{"compound": "Mn3MoRu2", "space_group": "P4/mmm", "method": "TM", "remark": "doubtful", "formation energy [eV per atom]": 0.07}
{"compound": "TiNiSb", "space_group": "P63mc", "method": "PBEsol", "formation energy [eV per atom]": -0.52}